DFT results

Q: What does r2SCAN+D4 give for In2Al3As3P2 (R3m) (+1% biaxial strain in the (0001) plane) (remark: without LO-TO splitting)?
A: The highest zone-center phonon frequency is 451 cm⁻¹.

Task: estimate the rVV10 result for Hf$_{2}$TiTe$_{6}$ (P-3m1) (-2% equibiaxial strain in (0001)) (remark: without LO-TO splitting).
Answer: highest zone-center phonon frequency 247 cm⁻¹

Task: estimate the HSE06 hybrid DFT result for NaZr$_{2}$BiTe$_{2}$ (R-3m) (remark: without LO-TO splitting).
Answer: highest zone-center phonon frequency 199 cm⁻¹

Q: What does MACE-MPA-0 (machine-learned potential) give for Ba$_{2}$Bi$_{2}$O$_{2}$Se$_{3}$ (C2/m) (remark: without LO-TO splitting)?
A: The highest zone-center phonon frequency is 539 cm⁻¹.

Task: estimate the MACE-MPA-0 (machine-learned potential) result for LaFeNiSi$_{2}$ (I-4m2) (remark: without LO-TO splitting).
Answer: highest zone-center phonon frequency 327 cm⁻¹

Q: What does DFT (PBEsol) give for HfZr3Ta4N4 (I4mm) (remark: without LO-TO splitting)?
A: The highest zone-center phonon frequency is 588 cm⁻¹.

Q: What does Stillinger-Weber (force field) give for CdHg$_{2}$Zn$_{2}$Se$_{5}$ (I-4m2) (remark: without LO-TO splitting)?
A: The highest zone-center phonon frequency is 318 cm⁻¹.

Task: estimate the HSE06 hybrid DFT result for Ba5Te3SSe (Cm) (remark: without LO-TO splitting).
Answer: highest zone-center phonon frequency 166 cm⁻¹